{"formula": "BaSrPdIn", "sg": "R3m", "xc": "r²SCAN+rVV10", "average Bader charge of Ba [e]": 0.95, "average Bader charge of Sr [e]": 0.99, "average Bader charge of Pd [e]": -1.31, "average Bader charge of In [e]": -0.63}